At the PET-OMAD-S (machine-learned potential) level, tetragonal CuCsClI (space group P4/mmm, no. 123) shows an E_f of -0.47 eV per atom.

According to MACE-MPA-0 (machine-learned potential), tetragonal lead hafnium niobium oxide (Pb₂HfNbO₆) (space group P4mm, no. 99) has an E_f of -2.39 eV per atom.

At the MACE-MPA-0 (machine-learned potential) level, trigonal Ir₇GeSi (space group P3m1, no. 156) shows an E_f of 0.04 eV per atom.

According to DFT (PBE), tetragonal TiCoNiAl intermetallic (space group P4mm, no. 99) has an E_f of -0.52 eV per atom.

At the DFT (PBEsol) level, HfGeN2 (space group C2/m) shows an E_f of -0.76 eV per atom.

According to PBE+U, Sr3MgNi4O8 (space group Pmmm) has an E_f of -1.86 eV per atom.

At the DFT (PBE) level, trigonal GeSc₄Te₇ (space group P3̄m1, no. 164) (remark: doubtful: it includes the strain energy of another functional's geometry) shows an E_f of -0.99 eV per atom.

According to DFT (PBEsol), a 2D sheet of WTaS₃Se has an E_f of -0.91 eV per atom.